hexagonal Cs4SnPI3 [#187] by PBE+D3 => formation enthalpy -1.13 eV per atom
tetragonal ordered SrHf0.5Ti0.5O3 [#87], under biaxial strain of -3% in the (001) plane by PBEsol => strain energy per atom 24.16 meV/atom, mean in-plane normal stress in the tension-positive convention -10.33 GPa
hexagonal CO2 [#181] by HSE06@PBE => theoretical minimum vertical band gap 8.811 eV
TiSn3O8 [Immm], -4.5% uniaxial strain along [100], other dimensions held by HSEsol => theoretical minimum vertical band gap 3.849 eV
cubic Ba2AgSb [#225] by TPSS => lowest optical-branch frequency at the BZ center (negative for an imaginary mode) 57.29 cm⁻¹
orthorhombic HfZr3Ti2N6 [#38], under biaxial strain of +3% in the (001) plane by MACE-MPA-0 (machine-learned potential) => strain energy per atom 31.10 meV/atom, mean in-plane normal stress in the tension-positive convention 13.60 GPa
trigonal NaMnAlF6 [#150] by PBE+U => net spin moment 0.56 μB per atom
orthorhombic ZrSi [#65] by LDA => lowest optical-branch frequency at the BZ center (negative for an imaginary mode) 110.8 cm⁻¹
MgSeO4 [Cmcm] by HSE06@PBE => theoretical minimum vertical band gap 4.989 eV
orthorhombic Li2VSe2 [#42] by PBEsol => density of states N(E) averaged over approximately EF ± 0.4 eV 0.529 states/eV per atom, spin polarization near the Fermi level 73.69 %, maximum local spin moment 2.514 μB, relative energy vs. the P-4m2 ordering with 67% heteroatomic pairs 37.37 meV/atom
ordered ZrS1.5Se0.5, 2D sheet by HSE06@PBE => theoretical band gap 1.85 eV
monoclinic Ru3Co2Al5 [#10] by SevenNet-0 (machine-learned potential) (remark: without LO-TO splitting) => top zone-centre optical mode 339 cm⁻¹
hexagonal CdTe, under biaxial strain of -0.5% in the (0001) plane by SevenNet-0 (machine-learned potential) => lowest optical-branch frequency at the BZ center (negative for an imaginary mode) 30.09 cm⁻¹
hexagonal TaSi [#194], at 1.5 gigapascals by optB88-vdW => lowest optical-branch frequency at the BZ center (negative for an imaginary mode) 67.04 cm⁻¹
cubic InAlO3 [#221], at 6 gigapascals by PBE+D3(BJ) => volume per atom 9.8 Å^3/atom
HfNBr, 2D sheet, +2% equibiaxial in-plane strain by revTPSS => ionization potential (IP) 6.27 eV
monoclinic Ti2CN [#12], R-3m ordered phase by SCAN => density of states N(E) averaged over approximately EF ± 0.4 eV 0.299 states/eV per atom
monoclinic AgCu3Ni2Sn2 [#6], under biaxial strain of +2% in the (001) plane by PBEsol => longest Ni bond length in the first coordination shell 2.880 Å, lattice strain Δd/d0 of the (001) planes -2.009 %
tetragonal BaMoS4 [#88], -3% [001] uniaxial strain, lateral dimensions fixed by TPSS => electron effective mass 1.24 m_0
rock-salt PbTe [#225] by PBE => ν_VRH 0.242, polycrystalline longitudinal sound velocity 3.002 km s⁻¹, transverse elastic wave velocity in the polycrystal 1.751 km s⁻¹, Debye temperature from elastic constants 176.0 K; vs observed: Poisson's ratio = 0.26, longitudinal speed of sound = 2910 m/s, or 2.91 km/s (300 K, ultrasonic pulse-echo), transverse speed of sound = 1610 m/s (rock-salt, ultrasonic), Debye temperature = 136 K (from elastic constants, ultrasonic wave velocity)
In3Ga4AlTe8 [P3m1] by PET-OMat-S+D3(BJ) (machine-learned potential) (remark: without LO-TO splitting) => top zone-centre optical mode 371 cm⁻¹
Pt4Tl2Bi3Br3, 2D sheet by PBE => theoretical minimum vertical band gap 1.271 eV
hexagonal Hf2ZrMoN4 [#187], P-6m2 ordered phase, 14% dissimilar pairs by TPSS (remark: doubtful: it includes the strain energy of another functional's geometry) => formation enthalpy -1.15 eV per atom
tetragonal CaFe2Se4 [#141] by AM05 => density of states N(E) averaged over approximately EF ± 0.4 eV 1.028 states/eV per atom, maximum local spin moment 1.803 μB